Computed values

compound & space group & case & theory & remark & minimum first-shell distance around Ba [Å] & distance from Ba to its farthest first-shell neighbor [Å] \\
\hline
BiBa$_{2}$SbO$_{6}$ & R-3 & +1% biaxial strain in the (0001) plane & DFT-HSE06 & doubtful: two programs disagree under PBEsol & 2.772 & 2.772 \\